Simulation summary

Formula, Symmetry, Method, Magnetisation μ_0M [T], Fermi-level spin polarization [%]
Ti₂Te₃ (titanium telluride), R-3, r²SCAN+rVV10, 0.077, 0.0